Simulation summary

## Ag2Cu4Pt (Imm2, #44), +3.6% uniaxial strain along [100]
r2SCAN results
longest distance from Ag to its first shell of neighbours: 3.084 Å
mean transverse strain: -1.540 %

## PdAgCuS4 (Imma, #74), at 6 GPa
r2SCAN results
longest distance from Ag to its first shell of neighbours: 2.433 Å
change in volume: -6.322 %

## V4AgAuS8 (Cm), at 3 GPa
r2SCAN results
longest distance from Ag to its first shell of neighbours: 2.303 Å
change in volume: -4.027 %

## CsNpAgS3 (Cmcm), +2.4% biaxial strain in the (001) plane
PBEsol results
longest distance from Ag to its first shell of neighbours: 2.535 Å
strain normal to the (001) plane: -0.527 %

## Pd5Ag2Cu2Sn3 (Imm2, #44), -2.4% uniaxial strain along [001]
r2SCAN results
longest distance from Ag to its first shell of neighbours: 3.076 Å
mean transverse strain: 1.013 %

## Ag2ZnSiSe2Te2 (C2), +2% uniaxial strain along [100]
r2SCAN results
longest distance from Ag to its first shell of neighbours: 2.772 Å
mean transverse strain: -0.763 %

## MnAg2 (C2/m), +0.5% biaxial strain in the (010) plane
PBEsol results
longest distance from Ag to its first shell of neighbours: 2.920 Å
strain normal to the (010) plane: -0.753 %

## Ag3Cl5 (C2/m), +1% uniaxial strain along [010]
r2SCAN results
longest distance from Ag to its first shell of neighbours: 2.578 Å
mean transverse strain: -0.106 %

## Au3Ag2Zn (Cmmm, #65), -1% uniaxial strain along [100]
r2SCAN results
longest distance from Ag to its first shell of neighbours: 2.998 Å
mean transverse strain: 0.479 %

## AgAu2Pb (Cmc21, #36), -0.75% biaxial strain in the (100) plane
PBEsol results
longest distance from Ag to its first shell of neighbours: 3.373 Å
strain normal to the (100) plane: 1.730 %

## MgTiAg4 (Cmmm, #65), +1.5% uniaxial strain along [100]
r2SCAN results
longest distance from Ag to its first shell of neighbours: 2.957 Å
mean transverse strain: -0.304 %

## Ag4NiIn3 (P2/m, #10), +1% biaxial strain in the (100) plane
r2SCAN results
longest distance from Ag to its first shell of neighbours: 3.862 Å

## Ag2BiAsSe4 (Imma, #74), at 3 GPa
r2SCAN results
longest distance from Ag to its first shell of neighbours: 2.881 Å
change in volume: -4.027 %

## ordered Ag2Si0.5Ge0.5S3 (Cm, #8), at 2 GPa
r2SCAN results
longest distance from Ag to its first shell of neighbours: 2.635 Å
change in volume: -3.839 %

## CsAgS3 (C2/c, #15), +1% biaxial strain in the (001) plane
HSE06 results
longest distance from Ag to its first shell of neighbours: 2.369 Å
strain normal to the (001) plane: -0.844 %

## BaAg2GeSe3S (Cm), +0.75% biaxial strain in the (010) plane
r2SCAN results
longest distance from Ag to its first shell of neighbours: 2.734 Å
strain normal to the (010) plane: -0.602 %

## CuAgCdGeSe2Te2 (P1, #1), +1% uniaxial strain along [010]
r2SCAN results
longest distance from Ag to its first shell of neighbours: 2.767 Å
mean transverse strain: -0.398 %

## Pt5Ag3 (Amm2, #38), +0.5% biaxial strain in the (001) plane
r2SCAN results
longest distance from Ag to its first shell of neighbours: 2.933 Å
strain normal to the (001) plane: -0.516 %

## Li3Ag2Cu (Amm2, #38), -3% biaxial strain in the (001) plane
r2SCAN results
longest distance from Ag to its first shell of neighbours: 2.913 Å
strain normal to the (001) plane: 3.275 %

## Ag5Sn2 (P-1, #2), -0.8% biaxial strain in the (010) plane
r2SCAN results
longest distance from Ag to its first shell of neighbours: 3.148 Å
strain normal to the (010) plane: 1.076 %

## Ag2Te2O7 (Imma, #74), +1.5% biaxial strain in the (001) plane
r2SCAN results
longest distance from Ag to its first shell of neighbours: 2.763 Å
strain normal to the (001) plane: -1.548 %

## Co2AgNi5 (P2), -0.75% biaxial strain in the (001) plane
r2SCAN results
longest distance from Ag to its first shell of neighbours: 2.573 Å
strain normal to the (001) plane: 0.468 %

## Ag2SnSe2Te (Cmc21), at 1 GPa
HSE06 results
longest distance from Ag to its first shell of neighbours: 2.812 Å
change in volume: -2.262 %

## AgRu2Al3In (Amm2, #38), +2.4% biaxial strain in the (001) plane
r2SCAN results
longest distance from Ag to its first shell of neighbours: 3.355 Å
strain normal to the (001) plane: -2.506 %

## AgC4N3 (Ima2, #46), +0.8% biaxial strain in the (010) plane
r²SCAN+D3(BJ) results
longest distance from Ag to its first shell of neighbours: 2.234 Å
strain normal to the (010) plane: -1.617 %

## Ir4AgCu (Amm2, #38), +2.4% uniaxial strain along [010]
r2SCAN results
longest distance from Ag to its first shell of neighbours: 2.811 Å
mean transverse strain: -0.641 %

## AgCu4NiSn2 (Pm, #6), +1% biaxial strain in the (010) plane
r2SCAN results
longest distance from Ag to its first shell of neighbours: 2.938 Å
strain normal to the (010) plane: -0.921 %

## Ag4Au5Zn (P2/m, #10), +0.5% uniaxial strain along [100]
r2SCAN results
longest distance from Ag to its first shell of neighbours: 3.133 Å

## AgSbS2 (Pnma, #62)
HSE06 results
longest distance from Ag to its first shell of neighbours: 2.609 Å

## wurtz-stannite AgCd2GaS4, -3.6% uniaxial strain along [001]
r2SCAN results
longest distance from Ag to its first shell of neighbours: 2.565 Å
mean transverse strain: 1.210 %

## CoAg2Ni6Cu6 (Fmm2, #42), at 6 GPa
PBEsol results
longest distance from Ag to its first shell of neighbours: 2.671 Å
change in volume: -3.049 %

## ordered Ag2CdSn0.5Ge0.5S4 (Pm, #6), at 4.5 GPa
r2SCAN results
longest distance from Ag to its first shell of neighbours: 2.539 Å
change in volume: -6.687 %